According to r²SCAN, a (110) slab of A15 V3Ga (terminated by half a plane of Ga over 2 V) has an average surface stress (f_xx + f_yy)/2 (positive in tension) of 2.2 N/m. At the r2SCAN with HSE06 band edges level, the P_Si defect in monoclinic CaAl2SiO6 in #9 (in the growth environment that most promotes this defect) shows a formation energy E_f of the defect with charge +1 for a Fermi level at the top of the valence band of -2.33 eV, a formation energy E_f of the defect with charge 0 for a Fermi level at the top of the valence band of 3.22 eV and a formation energy E_f of the defect with charge -1 for a Fermi level at the top of the valence band of 7.08 eV.